Calculated properties

## amorphous phase of In-Ga-Zn-O with 10:1:1 cation stoichiometry, In atom (bonded to 6 O; 3.82 Å from the defect) at an O vacancy (charge 0; the missing O was bonded to 4 In; nearest metals In at 1.9 Å, In at 2.1 Å, In at 2.3 Å, In at 2.3 Å and In at 3.4 Å)
LAK on r2SCAN geometries results
remark: such values missed their lab check, which had only other elements; a learned potential made the glass; the sign means little, as η is near 1
QCC C_Q for In-115: -201 MHz

## reactant complex of the gas-phase oxygen transfer RhCl(CO) + N2O → RhOCl(CO) + N2, spin triplet
ωB97X-D3(BJ) results
entropy with respect to the infinitely separated reactants (298 K, 1 bar): -111.5 J/(mol K)
Hirshfeld fragment charge (first reactant): -0.06 e
summed atomic spin populations Σρ_spin of the reactant 1 fragment: 1.95

## Pca2₁ HfO₂ with 9.38% Mg on cation sites, compensated by vacancies on 4.69% of O sites, stress-free, Hf₂₉Mg₃O₆₁ SQS supercell, one configuration
r2SCAN+rVV10 results
effective coordination number of magnesium: 5.2
mean bond length around Mg: 2.089 angstrom
effective coordination number of hafnium: 6.5
mean bond length around Hf: 2.120 angstrom
effective coordination number of oxygen: 3.4
mean bond length around O: 2.118 angstrom

## one Mo atom on free-standing pristine monolayer GaSe, where it lands
r2SCAN+rVV10 results
remark: this method missed its lab check
out-of-plane distance from the centre plane of the sheet: 4.40 angstrom

## *SiSiSi → *Si₂ + *Si over Ir(211)
rev-vdW-DF2 results
remark: not checked against measurements; an adsorbate's atoms are at most weakly bonded to each other
reaction energy relative to isolated adsorbed species, without coadsorbate interactions: 0.50 eV

## reaction AlH3(N(CH3)3)* → AlH2(N(CH3)3)* + H* on Al/Ni-terminated NiAl(110) precovered with 2.4 acac per nm², 1.64 nm² cell, acac: acetylacetonate
rev-vdW-DF2 results
Al–H distance in the transition state, breaking bond: 2.62 angstrom
absolute value of the transition-state imaginary frequency, frozen slab: 409 cm-1
Bader charge on the adsorbate in the transition state (net): 0.37 e
ΔE_ZPE‡ for the forward reaction: -0.08 eV

## product adduct in the gas-phase ligand-exchange reaction of RhF₆ with AlH₃ to give RhHF₅ and AlH₂F, spin-3/2 state
PW6B95-D3(BJ)//ωB97X-D3(BJ) results
remark: not checked against measurements
enthalpy minus the summed enthalpies of the isolated reactants, all at 298 K: -636.6 kJ/mol

## bare copper(111), reaction Ru(EtCp)2 → C14H17Ru* + H* (by C-H scission; Ru(EtCp)2 = bis(ethylcyclopentadienyl)ruthenium) at a full inhibitor layer of butanethiol (bound by BuSH → C4H9S* + ½ H2; 6.1 per nm²), 1.48 nm² surface unit cell
optB88-vdW//r2SCAN+rVV10 results
remark: not checked against measurements; a surface atom is drawn up, over an unknown barrier; from a constrained structure, not a true saddle
transition-state energy relative to the separated reactants: 2.58 eV
reaction barrier from the adsorbed state: 3.23 eV
transition-state energy difference between the inhibited and uninhibited surfaces (inhibited − uninhibited, each at its best site): 2.41 eV

## the gas-phase reaction Zr(iPr)Cl3 → ZrCl3 + iPr
CCSD(T)//PBE0-D3(BJ) results
remark: not checked against measurements
bond dissociation enthalpy, ΔH_298: 265.5 kJ/mol

## NiSi₂, type A step (close-packed edge, {100}-type riser) between (111) terraces, fluorite structure, unreconstructed, terraces terminated by a complete Si-Ni-Si trilayer, single-layer step, from vicinal (113) with terrace width 5.5 Å, third most stable edge termination in PBEsol at mid-range chemical potentials, lowest-coordinated atom 4-fold Ni, Si deficit of 1 per period relative to bulk plus terraces
RPBE on rescaled PBEsol geometries results
remark: the same calculation in r2SCAN+rVV10 missed its lab check
E_step per period (μ halfway between the pure-element limits): 711 meV
step formation energy β per unit length (chemical potentials halfway between the elemental limits): 183.7 meV/Å
formation energy per step period at the chemical potential of elemental nickel: 477 meV
formation energy per step period at the chemical potential of elemental silicon: 946 meV

## gaseous Ru(C2H4)(CO)2, name: dicarbonyl(ethylene)ruthenium
binary-encounter-Bethe (BEB) theory on Hartree-Fock orbitals with an ωB97M-V threshold results
remark: not checked against measurements; Hartree-Fock's electronic state may differ from DFT's
70 eV total electron ionisation (EI) cross-section: 15.8 Å²
100 eV total electron ionisation (EI) cross-section: 15.8 Å²
200 eV total electron ionisation (EI) cross-section: 13.0 Å²
500 eV total electron ionisation (EI) cross-section: 7.93 Å²
1000 eV total electron ionisation (EI) cross-section: 4.88 Å²

## amorphous InGaZnO₄ (a-InGaZnO₄), O atom (neighbours Zn at 1.95 Å (which has 4 O), Ga at 1.96 Å (5 O), Zn at 2.05 Å (5 O), In at 2.13 Å (5 O); 2.54 Å from the defect) at interstitial H (charge -1; as H on metal; nearest metals Zn at 1.7 Å, In at 1.8 Å, Ga at 2.9 Å, Zn at 3.0 Å and In at 3.2 Å)
LAK ΔSCF on r2SCAN geometries results
remark: not checked against measurements; a learned potential made the glass; usually not the lowest form at this charge; includes a lasting rearrangement of the glass; without the cell's charged background, about 0.2 eV higher per unit of positive charge
O 1s BE shift vs. mean O BE of the defect-free film: -0.63 eV